Computed values

- diffusion of the pair of substitutional P and a vacancy on Ru sites along the Σ7 (321)[-111] symmetric tilt grain boundary in CsCl-type RuAl: PBEsol (remark: not checked against measurements; the defect's lowest form includes an antisite, and might come apart) E_segr vs the same defect in bulk RuAl (<0 = bound) -2.69 eV
- conversion of Zn(C2H5)* + H* to Zn* + C2H6* over the platinum (111) surface: harmonic transition-state theory on r²SCAN+rVV10//rev-vdW-DF2 (remark: the same calculation in rev-vdW-DF2 missed its lab check on barriers) log10(k_f/s⁻¹) at 200 °C, per site at unit coverages 2.7, log10(k_f/s⁻¹) at 300 °C, per site at unit coverages 4.4, log10(k_f/s⁻¹) at 400 °C, per site at unit coverages 5.6, 300 °C reverse rate constant per site at unit coverages, log10(k/s⁻¹) 4.6
- zinc-blende ZnSe [#216], Li_Zn, charge -1, atom: Se with 3 Zn at 2.41 Å and 1 Li at 2.47 Å, 2.5 Å from the defect: HSE06 ΔSCF on r²SCAN geometries (remark: such values missed their lab check, which had only other elements) Se 3d core-level binding energy shift from the defect-free crystal -0.74 eV
- (112)[1-10] symmetric tilt grain boundary in C11b WSi2, normal tensile loading at 0 K, zero lateral strain, bicrystal of 42 sites, 4.5 Å minimum width, 14 Å GB spacing, cutoff 450 eV: r2SCAN average of the two in-plane normal stresses at the normal-stress maximum, tension positive 8.6 GPa, shear stress on the boundary plane at the peak normal stress 0.0 GPa
- orthorhombic TiSi2 [#70], Ar bound to the Ti vacancy, Ar with 4 Ti and 10 Si neighbours, one Si moved onto an Ti site, vacancy formation included, Ar from Ar gas, removed Ti referenced to the pure element: r²SCAN+rVV10 on rescaled r²SCAN geometries (remark: not checked against measurements) E_sol (no ZPE) 9.55 eV, ΔE_sol (with r2SCAN ZPE correction) 9.59 eV
- reaction H2* → 2 H* on Si-terminated IrSi(011) (axes b < a < c) precovered with 8.9 Cl per nm², A = 1.57 nm²: rev-vdW-DF2 hydrogen–hydrogen distance in the transition structure (bond being broken) 1.09 Å, ν_imag of the transition state (magnitude, slab frozen) 583 cm-1, q_Bader(ads) at the TS 0.04 e, ZPE correction to E_a,fwd -0.07 eV
- the reaction CH2C(O)CHC(O)O* + O* → CHC(O)CHC(O)O* + OH* on Rh(100): rev-vdW-DF2 (remark: this method missed its lab check) energy barrier measured from the isolated adsorbed reactants 1.34 eV
- V_O+NH defect near the interface of a-HfO2 on single-layer WSe2, 2.0 Å from interface 1 on the amorphous HfO2 side: HISS (remark: one site in one model; the defect moves or rebonds away from this site; includes a wider rearrangement of the stack; a lower structure may be missing; not checked against measurements) binding energy (positive if bound) relative to a free NH radical (Fermi level at the VBM of monolayer WSe2) 3.44 eV, binding energy (positive if bound) relative to a free NH radical (Fermi level at mid-gap of monolayer WSe2) 5.25 eV, binding energy (positive if bound) relative to a free NH radical (Fermi level at the CBM of monolayer WSe2) 7.07 eV
- ZrB2 [P6/mmm], dissolved Mn, rich limits set by the pure elements or spontaneous vacancies, ignoring other compounds: optB86b-vdW on r²SCAN geometries (remark: not checked against measurements; may not be converged with the cell's size; this route is in doubt) equilibrium interstitial diffusion activation energy Q in the Zr-rich limit, measured from its lowest-energy site 5.79 eV, equilibrium interstitial diffusion activation energy Q in the B-rich limit, measured from its lowest-energy site 8.64 eV
- hydroxylated β-Ga2O3(010) with 5.8 μ1-OH and 5.8 μ-OH per nm², etch step *Ga + *OH + HBr(g) → *Ga-Br + H2O(g) (HBr turning OH into H2O), in-plane cell area of 1.37 nm²: r²SCAN+rVV10 change in supercell dipole along the outward surface normal, from the pre-reaction surface to the post-reaction surface free of gaseous products -0.32 e Å
- bond-breaking step (CH3)2NNH2* → CH3N(CH2)NH2* + hydrogen adatom on molybdenum (110) with a preadsorbed (CH3)3CN density of 2.9 nm⁻², A = 1.75 nm²: rev-vdW-DF2 (remark: this method missed its lab check on clean surfaces' barriers; any barrier to entering the layer is left out) apparent activation energy relative to the gas-phase reactant -0.11 eV
- 2H-WS2 [P63/mmc], Mo on W's site next to interstitial H, 2H polytype, at the measured lattice, charge 0, Cs symmetry, local vibrational mode: the 4th highest of 4, mostly of atoms other than the defect's H, in a phonon gap: r2SCAN (remark: its lab check passed, but had no case like this) deuterium isotopic shift Δν in the harmonic approximation (D substituted for the defect H) -6.6 cm-1, harmonic isotopic frequency ratio ω_H/ω_D (D substituted for the H atom of the defect) 1.028, harmonic isotope shift for ³²S → ³⁴S at an S atom 1.40 Å from the defect's H -5.5 cm-1
- Ga-Zn-O in the amorphous phase (Ga:Zn at. ratio 5:1), Ga atom (bonded to 5 O at 1.82 to 2.20 Å), melt-quench model no. 4, without defects: LAK on r²SCAN geometries (remark: such values missed their lab check; a learned potential made the glass) nuclear quadrupole coupling constant C_Q of ⁷¹Ga 24.3 MHz
- ZB GaAs, S_As–v_Ga complex, charge -1, spin 1/2, about Cs symmetry, nucleus: As with 4 Ga at 2.45 to 2.47 Å, 4.16 Å from the atom with the most spin, mean of 2 alike: DD-PBE0 on HSE06 geometries (remark: the isotropic part lacks core polarization) Fermi contact hyperfine constant of ⁷⁵As 7.50 MHz, b(⁷⁵As) (anisotropic hf term, A∥ = a + 2b) 10.3 MHz
- α-cristobalite SiO2(101) with 4.9 single silanols per nm², band of the Si-O stretch of O bonded to Si and Zn (mixed with the Zn-O stretch of O bonded to Si and Zn; one mode per cell) at the reacting site before the step Zn-O-H* + HfCl4 → Zn-O-HfCl3* + HCl (earlier: ZnMe2 binds at O-H and loses Me as CH4, then H2O replaces the grafted group's Me with OH, releasing CH4), 1.6 nm² cell: r²SCAN+rVV10 (remark: such values missed their lab check in r2SCAN+rVV10) ω_harm 1080 cm-1, harmonic frequency with H replaced by D 1079 cm-1
- m-ZrO2, Ge_Zr–Nb_Zr complex, charge -2, spin 1/2, about C1 symmetry, nucleus: Nb with 7 O at 2.00 to 2.28 Å, part of the defect and with the most spin: r²SCAN on HSE06 geometries site spin magnetisation (Voronoi-cell integration) 0.722 electrons
- α-GaN, Be_Ga–v_N complex, net spin moment: 1 μB for charge +1, 0 μB for charge 0: DD-r²SCAN (remark: one charge is never the lowest (negative U)) ε(0/+1) − E_v 1.18 eV, E_c − ε(0/+1) 2.51 eV
- reaction TiCpCl3* → Ti(cyclo[CCHCHCHCH])Cl3* + H* on Al-terminated Al3Ti(110) precovered with 17.1 Al per nm², A = 1.4 nm²: rev-vdW-DF2 (remark: the surface itself rearranges; the barrier may be too low, as DFT didn't follow the whole path; DFT didn't follow the whole path) length of the breaking C-H bond in the transition state 1.36 Å, ν_imag of the transition state (magnitude, slab frozen) 604 cm-1, q_Bader(ads) at the TS -1.63 e
- AlI3 coadsorbed with a pre-existing acetylacetonate adlayer (2.5 acac per nm²) on an Al/Sc-terminated Al3Sc(111) slab, 2.03 nm² cell, acac: acetylacetonate: optB88-vdW//rev-vdW-DF2 (remark: the same calculation in rev-vdW-DF2 missed its lab check on clean surfaces; the layer rearranges into a higher form than its reference, and a lower one may exist; an adsorbed state may be short-lived; the clean surface's cell may differ in width) change in adsorption energy relative to the clean surface (positive = weaker binding) 0.90 eV
- monoclinic HfO2 [#14], Ba_Hf–S_O complex, charge -1, spin 1/2, on the O site with 3 Hf at a mean 2.08 Å, about C1 symmetry, nucleus: Ba with 6 O at 2.36 to 2.61 Å and 1 S at 2.97 Å, part of the defect, 2.97 Å from the atom with the most spin: PBEsol on HSE06 geometries (remark: this charge is never the stable one; the isotropic part lacks core polarization) isotropic ¹³⁷Ba hyperfine coupling a 41.6 MHz, anisotropic ¹³⁷Ba hyperfine parameter b (A∥ = a + 2b) 19.8 MHz
- isolated Fe adatom on Au(111) at an A step (square microfacet): transition-state theory on RPBE with r²SCAN+rVV10's prefactor (remark: the same calculation in r2SCAN+rVV10 missed its lab check on barriers; the adatom is metastable, as it's lower once it enters or rearranges the surface) rate constant k(25 °C) per path for hops along the step's lower edge 3400 s⁻¹, rate constant k(100 °C) per path for hops along the step's lower edge 220000 s⁻¹, rate constant k(250 °C) per path for hops along the step's lower edge 2.6e+07 s⁻¹, rate constant k(400 °C) per path for hops along the step's lower edge 3.7e+08 s⁻¹
- outward diffusive transport of P at the mixed Si–Ti termination of Ti5Si3(0001), initial state: most stable subsurface site down to 2.15 Å, final state: most stable surface site, 2.1 P atoms nm⁻²: rev-vdW-DF2 (remark: not checked against measurements) overall ΔE‡ (no ZPE correction) 2.80 eV, ZPE-corrected barrier minus uncorrected barrier -0.02 eV, attempt frequency ν_0 (T = 300 °C) 7.2e+12 s⁻¹
- Ga-Zn-O in the amorphous phase (Ga:Zn at. ratio 1:2), O atom (bonded to 4 Zn at 1.95 to 2.00 Å), melt-quench model no. 6, without defects: LAK on r²SCAN geometries (remark: such values missed their lab check; a learned potential made the glass) nuclear quadrupole coupling constant C_Q of ¹⁷O -0.79 MHz
- a-InGaZnO (In:Ga:Zn = 5:1:3), O atom (bonded to 3 In; 2.71 Å from the defect) at an O vacancy holding two H (charge 0; as two H on metals; the missing O was bonded to 2 In and 2 Zn; nearest metals In at 2.1 Å, Zn at 2.3 Å, In at 2.4 Å, Zn at 2.6 Å and Zn at 3.7 Å): r2SCAN (remark: such values missed their lab check; a learned potential made the glass) nuclear quadrupole coupling constant C_Q of ¹⁷O 4.30 MHz, η (EFG) 0.26
- Zn at the coincidence interface of Ru(0001) with Ti(0001), one solute atom per 1.01 nm², matched at 16:13 surface cells, rotated by 13.9°, Ti strained by 2.2% and 2.2%: PBEsol (remark: not checked against measurements; an idealized interface, with no sites tried inside the Ti) minimum segregation energy over all sites, relative to a substitutional site in bulk Ru (negative if bound) -0.58 eV
- solution-phase process Si(OH)(NH2)2(N(SiH3)2) + H2O2 → Si(OH)(NH2)2(OOH) + SiH3(NHSiH3) (solvent: water), pure water as a continuum only, non-dissociated solutes at 1 mol/L: PBE0-D3(BJ)/SMD//B3LYP-D4 (remark: checked against only a few measurements) change in Gibbs energy on reaction at 25 °C -17.1 kJ/mol
- 4H-SiC, N_C–N_i complex, at the h site of C, total magnetic moment 1 μ_B for q = +1 and 0 μ_B for q = 0, metastable configuration for q = +1: HSE06 ΔQ (+1/0) 0.95 amu^½ Å, maximum atomic displacement between charge states +1 and 0 0.11 Å
- gaseous Ge(OEt)4, name: tetraethoxygermane: binary-encounter-Bethe (BEB) theory on G0W0 levels//ωB97X-D3(BJ) (remark: not checked against measurements) Maxwell-averaged electron ionisation rate coefficient ⟨σv⟩ at T_e = 2 eV 5.1e-16 m³/s, Maxwell-averaged electron ionisation rate coefficient ⟨σv⟩ at T_e = 3 eV 4.9e-15 m³/s, Maxwell-averaged electron ionisation rate coefficient ⟨σv⟩ at T_e = 5 eV 3.7e-14 m³/s, Maxwell-averaged electron ionisation rate coefficient ⟨σv⟩ at T_e = 10 eV 2.1e-13 m³/s
- cubic Y2O3, v_Y, Y site, CN = 6 (O), d_avg = 2.28 Å, M = 1 μB (q = 0), 0 μB (q = -1): HSE06 (remark: one charge is never the lowest (negative U); such energies were too low in their lab check) photon energy of vertical emission on electron capture at charge 0, if radiative 2.00 eV, E_abs for electron photoemission to the conduction band from q = -1 (vertical) 5.11 eV
- a-InGaZnO (In:Ga:Zn = 4:1:1), Zn atom (bonded to 4 O; 2.71 Å from the defect) at interstitial H (charge +1; as a hydroxyl; nearest metals In at 2.7 Å, Zn at 2.7 Å, Zn at 2.8 Å, In at 2.8 Å and In at 2.9 Å): r2SCAN (remark: not checked against measurements; a learned potential made the glass; without the cell's charged background, about 0.2 eV higher per unit of positive charge; with the core hole its sign may differ) initial-state Zn 1s core-level binding energy shift relative to the Zn average in the defect-free film 0.35 eV, Zn 1s binding energy shift in the initial-state approximation, relative to the same atom without the defect 0.15 eV
- the reaction I2* → 2 I* on Ni/Si-terminated NiSi(111) precovered with 13.0 O per nm², 1.16 nm² cell: RPBE//rev-vdW-DF2 (remark: the surface itself rearranges; the layer rearranges into a lower form than its reference; an adsorbed state may be short-lived; the layer has a lower arrangement that the search missed; counts from the reactant's rearranged layer; the top may be too high, as its layer is in a higher form than the reactant's; may include a further rebuilding of the surface; only an estimate, as no saddle converged) activation energy (E_a) relative to the adsorbed reactant state 0.75 eV
- amorphous In-Zn oxide (In:Zn = 5:1), O atom (bonded to 4 In; 3.07 Å from the defect) at interstitial H (charge -1; as H on metal; nearest metals In at 1.9 Å, In at 1.9 Å, In at 3.1 Å, In at 3.3 Å and Zn at 3.4 Å): HSE06 on r²SCAN geometries (remark: such values missed their lab check; a learned potential made the glass; usually not the lowest form at this charge) nuclear quadrupole coupling constant C_Q of ¹⁷O 2.25 MHz